Calculated properties

Calculations on NiSrS₂O [Cmcm, no. 63] with rMS-RPBEl (remark: doubtful: it includes the strain energy of another functional's geometry) yield a formation energy of -1.01 eV per atom. Calculations on Mn₃ReHf₂ [R3̄m, no. 166] with MACE-MPA-0 (machine-learned potential) yield a volume of 14.9 Å³ per atom. With DFT (PBEsol), we obtain for GaNaCl₃Br [Cm, no. 8] (-2.4% strain applied along the [010] axis) a mean electron effective mass of 0.61 electron masses. Calculations on TaNa₃F₈ [C2/c, no. 15] ((100)-plane biaxial strain: -2%) with B1WC yield a calculated band gap of 6.85 eV. With PET-OMat-S+D3(BJ) (machine-learned potential), we obtain for GdF₃ [P6₃/m, no. 176] a bulk modulus of 62 GPa. With MACE-MPA-0 (machine-learned potential), we obtain for Cu₃Pt₃Hf₂ [Pmmm, no. 47] a bulk modulus of 182 GPa. With PET-OMat-S (machine-learned potential), we obtain for ordered In₀.₄Ga₀.₆As₀.₂Sb₀.₈ [R3m, no. 160] (remark: without LO-TO splitting) a highest zone-center phonon frequency of 231 cm⁻¹. Calculations on IrCoAl2 [P4/mmm] (+3% biaxial strain in the (001) plane) with PBEsol+DMFT yield a largest lasting moment of a d shell in the paramagnet of 0.273 μB, a largest instantaneous moment of a d shell of 1.366 μB and a mass enhancement of the quasiparticles of 1.519. With HISS, we obtain for Pd2In [C2/m] a volume of 16.4 Å³ per atom. With hybrid DFT (HSE06), we obtain for Rh₇V [P6̄m2, no. 187] (at the lattice parameters of VCo₇) a density of states within about 0.2 eV of the Fermi level of 0.514 states/eV per atom. With OFR2, we obtain for TiN [P6̄m2, no. 187] (at the lattice parameters of MoN) a density of states within about 0.2 eV of the Fermi level of 0.399 states/eV per atom, a mean Fermi velocity of 3.004 10⁵ m/s, a spin polarisation near the Fermi level of 30.09 % and a largest spin moment on one atom of 0.628 μB. With MACE-MPA-0 (machine-learned potential), we obtain for InPd₂Hf [P4/mmm, no. 123] ((001) biaxial strain, ε_∥ = +1.6%, ε_⊥ = 0) (remark: without LO-TO splitting) a highest zone-center phonon frequency of 145 cm⁻¹. With DFT (PBEsol), we obtain for Ta3Nb2CrC6 [P3m1] (-3% uniaxial strain along [1-100]) a volume of 10.4 Å³ per atom. Calculations on Ni₆Sc₂B [Fm3̄m, no. 225] with hybrid DFT (HSE06) yield a formation energy of -0.50 eV per atom. Calculations on AlFe₆Ge [P4/mmm, no. 123] with r2SCAN+rVV10 (remark: doubtful: it includes the strain energy of another functional's geometry) yield a formation energy of -0.13 eV per atom. Calculations on NpCuPO [P4/nmm] (+1.6% uniaxial strain along [001]) with DFT (PBEsol) yield a density of states within about 0.2 eV of the Fermi level of 1.355 states/eV per atom, a spin polarisation near the Fermi level of 94.79 %, a largest spin moment on one atom of 2.688 μB, an energy relative to the unstrained cell of 1.474 meV/atom and a uniaxial stress, positive in tension of 2.262 GPa. With DFT (PBEsol), we obtain for CoRh₅ [Cmmm, no. 65] a net magnetic moment of 0.31 μB per atom. Calculations on GaNiMgO₄ [Imma, no. 74] ((100) biaxial strain, ε_∥ = +1%, ε_⊥ = 0) with DFT (r2SCAN) yield a density of states within about 0.4 eV of the Fermi level of 0.140 states/eV per atom, a spin polarisation near the Fermi level of 99.36 %, a largest spin moment on one atom of 0.917 μB, an energy relative to the unstrained cell of 2.531 meV/atom and a mean in-plane stress, positive in tension of 4.466 GPa. Calculations on AlY₂BN₄ [P6̄m2, no. 187] with SevenNet-0 (machine-learned potential) yield a volume of 14.0 Å³ per atom. Calculations on Cd₂UO₅ [C2/c, no. 15] ((001) biaxial strain, ε_∥ = +3%, ε_⊥ = 0) with DFT (r2SCAN) yield a hole mass (harmonic mean over directions) of 2.339 m_e, an energy relative to the unstrained cell of 20.82 meV/atom and a mean in-plane stress, positive in tension of 7.225 GPa. Calculations on ordered Ta₀.₅Nb₀.₅Co₂ [P3̄m1, no. 164] with DFT (PBEsol) yield a net magnetic moment of 0.19 μB per atom. With rVV10, we obtain for ZnPbTe₂ [R3m, no. 160] ((0001) biaxial strain, ε_∥ = +2%, ε_⊥ = 0) a lowest optical phonon at the zone centre (negative if imaginary) of 20.79 cm⁻¹. With hybrid DFT (HSE06), we obtain for In₂LaCsCl₆ [R3, no. 146] a mean electron effective mass of 1.16 electron masses. With DFT (r2SCAN), we obtain for In₆P₄AsSb [P3m1, no. 156] (at 6 gigapascals) a lattice constant a of 4.143 Å, a lattice constant c of 20.57 Å, a density of 5.482 g/cm³, a mean distance to the nearest neighbour of 2.528 Å, a shortest distance from In to its first shell of neighbours of 2.500 Å and a longest distance from In to its first shell of neighbours of 2.741 Å.